{"formula": "LiPtAl₂", "sg": "Fm-3m", "case": "neutral Al antisite on the Pt site, 32-atom cell, μ_i = μ_i(pure element)", "xc": "revTPSS", "remark": "doubtful: it includes the strain energy of another functional's geometry", "defect formation energy [eV]": 3.25}
{"formula": "Cd2HgTe3", "sg": "I-4m2", "case": "neutral Cd interstitial, 30-atom cell, from the pure elements", "xc": "PBEsol", "defect formation energy [eV]": 0.61}
{"formula": "LaOI", "sg": "P4/nmm", "case": "neutral La vacancy, 24-atom cell, μ_i = μ_i(pure element)", "xc": "PET-OMat-S+D3(BJ) (machine-learned potential)", "defect formation energy [eV]": 11.68}
{"formula": "GeBi₂Se₂Te₂", "sg": "R3m", "case": "neutral Bi vacancy (site 1 of 2), 28-atom cell, μ_i = μ_i(pure element)", "xc": "rev-vdW-DF2", "defect formation energy [eV]": 2.10}
{"formula": "Mo₂RuCo", "sg": "P4/mmm", "case": "neutral Ru antisite on the Co site, 32-atom cell, μ_i = μ_i(pure element)", "xc": "PET-OMat-S (machine-learned potential)", "defect formation energy [eV]": 0.00}
{"formula": "FeCo₃", "sg": "P4/mmm", "case": "neutral Co antisite on the Fe site, supercell of 32 atoms, under cobalt-rich conditions", "xc": "PBEsol", "defect formation energy [eV]": 0.04}
{"formula": "Na2MgSiO4", "sg": "Pc", "case": "neutral Mg interstitial, 32-atom cell, from the pure elements", "xc": "SCAN", "remark": "doubtful: it includes the strain energy of another functional's geometry", "defect formation energy [eV]": 3.61}
{"formula": "AgCu3Ni2Sn2", "sg": "Pm", "case": "neutral Sn-on-Ni antisite (site 2 of 2), 32-atom cell, from the pure elements", "xc": "PET-OMat-S (machine-learned potential)", "defect formation energy [eV]": 1.45}
{"formula": "CaZn₂P₂", "sg": "P-3m1", "case": "neutral Ca antisite on the Zn site, 30-atom cell, μ_i = μ_i(pure element)", "xc": "PET-OMat-S (machine-learned potential)", "defect formation energy [eV]": -0.33}
{"formula": "Ti₈Si₇Ge", "sg": "C2/m", "case": "neutral Si vacancy (site 1 of 5), 32-atom cell, μ_i = μ_i(pure element)", "xc": "PET-OMat-S (machine-learned potential)", "defect formation energy [eV]": 1.94}
{"formula": "TiSnSe₄", "sg": "P-3m1", "case": "neutral Sn antisite on the Ti site, 24-atom cell, μ_i = μ_i(pure element)", "xc": "PBE+D3(BJ)", "defect formation energy [eV]": 2.45}
{"formula": "Nb₃VSe₈", "sg": "P3m1", "case": "neutral Nb vacancy (site 3 of 3), 36-atom cell, μ_i = μ_i(pure element)", "xc": "MACE-MPA-0 (machine-learned potential)", "remark": "doubtful: it includes the strain energy of another functional's geometry", "defect formation energy [eV]": 4.03}
{"formula": "BaSrBiCl", "sg": "P4/mmm", "case": "neutral Bi vacancy, 32-atom cell, from the pure elements", "xc": "PBEsol", "defect formation energy [eV]": 2.38}
{"formula": "LaPd₂Sb₂", "sg": "P4/nmm", "case": "neutral O at an interstitial site, 30-atom cell, μ_i = μ_i(pure element)", "xc": "r²SCAN+rVV10", "remark": "doubtful: it includes the strain energy of another functional's geometry", "defect formation energy [eV]": -1.85}
{"formula": "BiSbSeTe₂", "sg": "R3m", "case": "neutral Bi antisite on the Sb site, referenced to the elemental phases, 35 atoms per supercell, biaxial ε_∥ = +2.4% in (0001)", "xc": "MACE-MPA-0+D3(BJ) (machine-learned potential)", "defect formation energy [eV]": -0.34}
{"formula": "HfSnS₂Se₂", "sg": "P2/m", "case": "neutral Se self-interstitial, 24-atom cell, μ_i = μ_i(pure element)", "xc": "PBE+D3(BJ)", "defect formation energy [eV]": 1.12}